DFT results

At the r2SCAN meta-GGA level, tetragonal Al5CoMg [P4/mmm, no. 123] shows a hyperbolic bandwidth of 0.00 eV and a mean imaginary dielectric constant ε₂ due to interband transitions at wavelengths of 800 to 2500 nm of 45.